Calculated properties

According to LDA, Ti₄VCrC₄ (space group C2/m, #12) (-3.6% (001) biaxial strain, out-of-plane dimension fixed) has an average nearest-neighbor distance of 2.010 Å, a smallest first-neighbour distance of carbon of 2.008 Å and a longest C bond length in the first coordination shell of 2.025 Å.
According to PBE, InBAsSb (space group R3m, #160) (remark: doubtful) has a density of states within about 0.2 eV of the Fermi energy of 0.321 states/eV per atom.
According to PET-OMat-S (machine-learned potential), VNbCN (space group P3m1, #156) (ε_biax = -1.5% in the (0001) plane) has an energy relative to the unstrained structure of 7.931 meV per atom and a direction-averaged in-plane stress σ_ip (positive for tension) of -8.773 GPa.
According to PBE, Cd3SeTe2 (space group P-3m1) (at 1.5 GPa) has an average volume per atom of 26.5 Å³ per atom.
In experiments on ZnSe0.5Te0.5 (alloy, F-43m), the band gap is 2.3 eV. At the PBE level, Zn2SeTe (space group P-4m2) shows a calculated lowest direct bandgap of 0.848 eV.
At the revTPSS level, ordered Sc₀.₂₅In₀.₅Ga₀.₂₅N (space group Cm, #8) (P = 5 GPa) (remark: doubtful) shows a direction-averaged hole mass m_h (harmonic mean) of 1.221 m_e.
At the PBE level, half-Heusler yttrium palladium bismuthide (space group F4̄3m, #216) shows a wavenumber of the lowest-lying optical phonon at the Brillouin zone centre (negative if imaginary) of 123.2 cm-1.
According to PET-OMAD-S+D3(BJ) (machine-learned potential), In₂Al₂S₅O (space group C2, #5) (-2% [100] uniaxial strain) has an average volume per atom of 17.2 Å³ per atom.